PET-OMat-S (machine-learned potential) gives Al<sub>2</sub>Cu<sub>2</sub>RhNi<sub>3</sub> (Fmm2, No. 42) a shear modulus (Hill average) of 59.34 GPa, a Young's modulus (Hill average) of 159.0 GPa, a highest zone-centre vibration of the computed cell of 408.2 cm⁻¹, an energy of mixing from Ni2CuAl and Rh2CuAl in the Pmm2 structure of 17.68 meV/atom, a Poisson's ratio (Hill average) of 0.340 and a longitudinal speed of sound in a polycrystal of 5.587 km/s.
DFT (PBE) predicts that Pb<sub>Cd</sub> in hcp cadmium metal (P6<sub>3</sub>/mmc, No. 194) (under +2% of biaxial strain in the (0001) plane, 1 in 36) has a substitution energy of 0.03 eV.
MACE-MPA-0 (machine-learned potential) gives the (10-10) surface of Ti2NbAl3 (P-3m1) (3.9 Å film) a surface energy of 1.75 J/m2.
AM05 predicts that the (1 1 0) surface of Li<sub>2</sub>ClF (P4/mmm, No. 123) (7.1 Å film) has a surface energy of -0.04 J/m2.
DFT (PBE) predicts that the (10-11) surface of Ta2VN3 (P-62m) (9.6 Å film) (remark: doubtful: it includes the strain energy of another functional's geometry) has a surface energy of 2.37 J/m2.
PET-OMat-S (machine-learned potential) gives Ga<sub>2</sub>Co<sub>2</sub>ZnMn<sub>3</sub>N<sub>2</sub> (Fmmm, No. 69) a shear modulus (Hill average) of 41.51 GPa, a Young's modulus (Hill average) of 111.3 GPa and a highest zone-centre vibration of the computed cell of 643.5 cm⁻¹.
PET-OMAD-S (machine-learned potential) gives Hf<sub>3</sub>CN<sub>2</sub> (C2/m, No. 12) a volume of 11.7 Å³/atom.
PBE+D3 gives the (100) surface of LaBiOSe2 (P4/nmm) (8.2 Å film) an electron affinity of 4.13 eV.